Crystal	Symmetry	Case	Method	Remark	Result
Ti₄WGe₃	I4/mcm	(1 0 1) surface, film 9.0 angstroms in thickness	HSE12s	doubtful: it includes the strain energy of another functional's geometry	specific surface energy 2.1 J/m²
Pd₂Au₃CuSn₆	P3̄m1	(101̄0) surface, film 7.2 angstroms in thickness	DFT (PBEsol)	-	calculated band gap Eg 0.0 eV